Crystal, Case, Method, KE_⊥ of the departing fragment at 15.4 fs [eV], KE_⊥ of the departing fragment at 32.02 fs [eV], KE_⊥ of the departing fragment at 47.72 fs [eV], KE_⊥ of the departing fragment at 69.84 fs [eV], KE_⊥ of the departing fragment at 99.27 fs [eV], KE_⊥ of the departing fragment at 141.59 fs [eV]
"(110) surface of aluminum, initially bare, with 17.8 bromine atoms added per square nanometer", "recoil ejection of Br from the surface, kick along the outward normal to the Br atom, which has 1 Br-Al bond to the surface and is outermost, 0.90 nm² cell at 0 K, one trajectory after a recoil of 5.424 eV, the departing fragment being the kicked atoms with any ligands that hung on them, less any that have broken away", r²SCAN molecular dynamics, 4.80, 3.72, 2.78, 1.72, 0.72, 1.47